Computed values

1. Mg2PtPd3 in Cmmm, neutral B interstitial, 36-atom cell, from the pure elements: SOGGA (remark: doubtful: it includes the strain energy of another functional's geometry) ΔE_f 0.36 eV
2. AuAg₂ in Immm, (100) face, 5.7-Å-thick slab: DFT (PBEsol) (remark: doubtful) work function Φ 4.48 eV
3. Heusler MnCo₂Sn, point defect Cu_Co, 1-in-16 replacement: r2SCAN meta-GGA (remark: doubtful) total spin magnetic moment of the cell 42.64 μB
4. MnNi2 in I41/amd, (001) surface, 10.8 Å film: PBEsol+DMFT largest long-lived d-shell local moment in the paramagnetic state 3.840 μB, largest instantaneous d-electron local moment 3.937 μB
5. Sr₄Li₄CuAg₃O₈ in Pm: DFT (PBEsol) E_form -1.65 eV atom⁻¹
6. Ti3Sn in Pm-3m, Mn substituting for Ti, 1 in 24: r2SCAN meta-GGA (remark: doubtful: the cells may be in different spin or electronic states, so their differences needn't come from the stated change) D(E) averaged from about 0.4 eV below to about 0.4 eV above E_F 1.011 states/eV per atom, spin polarization around the Fermi energy 0.18 %, total spin magnetic moment of the cell 2.216 μB
7. ordered Zn₀.₅Cd₀.₅Se₂ in P2₁/c: WC (remark: doubtful: it includes the strain energy of another functional's geometry) E_form -0.33 eV atom⁻¹
8. Ti₃Ta₂C₄ in C2/m, (001) face, 13.0-Å-thick slab: HSE06 hybrid DFT D(E) averaged from about 0.2 eV below to about 0.2 eV above E_F 0.325 states/eV per atom
9. BaMgAsH in P4/nmm: BEEF-vdW m_e* 0.60 m_0
10. Hf₂PdCu₂ in P4/mbm, (101) face, 12.3-Å-thick slab: HSE06 hybrid DFT calculated band-gap energy 0.00 eV
11. V₃Ir₅ in Amm2, point defect Pd_Ir (site 2 of 3), 1-in-20 replacement: r2SCAN meta-GGA D(E) averaged from about 0.4 eV below to about 0.4 eV above E_F 0.783 states/eV per atom
12. Al₂S₂Se in I4₁md: PET-OMat-S (machine-learned potential) E_form -1.01 eV atom⁻¹
13. LaNiSnSi in Cmcm, (001) face, 6.5-Å-thick slab: DFT (PBEsol) work function Φ 3.96 eV
14. Pr₂O₂S in P3̄m1: HISS highest spin magnetic moment among all atomic sites 1.894 μB
15. In₄PAs₂Sb in P4̄2m, neutral point defect As_Sb, vs. pure elements, 32 atoms/cell: DFT-LDA (remark: doubtful: it includes the strain energy of another functional's geometry) ΔE_f -0.25 eV
16. SiAs₂, neutral point defect V_As (site 3 of 4) in a sheet, arsenic-rich, 48 atoms/cell: r2SCAN+rVV10 (remark: doubtful: it includes the strain energy of another functional's geometry) ΔE_f 2.16 eV